Simulation summary

| crystal | space group | theory | calculated bandgap [eV] |
|---|---|---|---|
| KInO2 | R-3m | DD-r2SCANH with spin-orbit coupling | 5.05 |
| TlLaSe2 | R-3m | DD-r2SCANH with spin-orbit coupling | 2.45 |
| RbInO2 | R-3m | HSE | 3.63 |
| CsAg2TaSe4 | Ama2 | r2SCAN+rVV10 | 2.11 |
| Ca2SbI | R-3m | HSE | 1.73 |
| Sc2Pt3Si2 | Pbam | r²SCAN | 0.00 |
| delta-K3AlF6 | - | HSE | 8.71 |
| K4ZnP2 | R-3m | HSE | 1.69 |